{"compound": "NbNi₄Pd₂Zn", "space_group": "P4̄m2, no. 115", "method": "MACE-MPA-0 (machine-learned potential)", "lowest optical phonon at the zone centre (negative if imaginary) [cm⁻¹]": 105.3}
{"compound": "CrMoC₂", "space_group": "P6̄m2, no. 187", "method": "HSEsol", "lowest optical phonon at the zone centre (negative if imaginary) [cm⁻¹]": 287.5}
{"compound": "Ni6Al5Ge", "space_group": "Cmmm", "method": "MACE-MPA-0 (machine-learned potential)", "lowest optical phonon at the zone centre (negative if imaginary) [cm⁻¹]": 80.65}
{"compound": "Cs₃SbF₆", "space_group": "R3, no. 146", "method": "SevenNet-l3i5 (machine-learned potential)", "lowest optical phonon at the zone centre (negative if imaginary) [cm⁻¹]": 54.10}
{"compound": "Mg₂Zn₃S₂Te₃", "space_group": "R3m, no. 160", "method": "DFT (PBEsol)", "lowest optical phonon at the zone centre (negative if imaginary) [cm⁻¹]": 24.82}
{"compound": "ordered ScSi₀.₂₅Ge₀.₇₅", "space_group": "Cm, no. 8", "method": "SevenNet-l3i5 (machine-learned potential)", "lowest optical phonon at the zone centre (negative if imaginary) [cm⁻¹]": 80.24}
{"compound": "MnFePd₂", "space_group": "I4/mmm, no. 139", "method": "DFT (PBEsol)", "remark": "not the ground state; doubtful: it relaxed to a cell whose proportions differ from the given one's by over 8%", "lowest optical phonon at the zone centre (negative if imaginary) [cm⁻¹]": 132.5}
{"compound": "CdZn₄S₂Se₃", "space_group": "Imm2, no. 44", "method": "DFT (PBEsol)", "lowest optical phonon at the zone centre (negative if imaginary) [cm⁻¹]": 43.59}
{"compound": "Co₃Pd₅", "space_group": "P4/mmm, no. 123", "method": "EAM (force field)", "lowest optical phonon at the zone centre (negative if imaginary) [cm⁻¹]": 62.33}
{"compound": "B2 CuZr", "system": "+1.5% [111] uniaxial strain", "method": "MEAM (force field)", "lowest optical phonon at the zone centre (negative if imaginary) [cm⁻¹]": 171.4}
{"compound": "Ti₆MnSb₂", "space_group": "P6̄2m, no. 189", "method": "PET-OMat-S (machine-learned potential)", "lowest optical phonon at the zone centre (negative if imaginary) [cm⁻¹]": 91.24}
{"compound": "CaLaSeS", "space_group": "P4mm, no. 99", "method": "DFT (PBEsol)", "lowest optical phonon at the zone centre (negative if imaginary) [cm⁻¹]": 49.50}
{"compound": "SrRh₂Se₆", "space_group": "P3̄1m, no. 162", "method": "hybrid DFT (HSE06)", "lowest optical phonon at the zone centre (negative if imaginary) [cm⁻¹]": -38.46}
{"compound": "YTaGe", "space_group": "P4/nmm, no. 129", "method": "PET-MAD-S 1.6 (machine-learned potential)", "lowest optical phonon at the zone centre (negative if imaginary) [cm⁻¹]": 103.7}
{"compound": "TiSiO4", "space_group": "Pmmm", "system": "-1% biaxial strain in the (001) plane", "method": "DFT (PBEsol)", "lowest optical phonon at the zone centre (negative if imaginary) [cm⁻¹]": -72.85}
{"compound": "Y₂CoPt₃Si₄", "space_group": "P4̄m2, no. 115", "method": "DFT (PBEsol)", "lowest optical phonon at the zone centre (negative if imaginary) [cm⁻¹]": 74.94}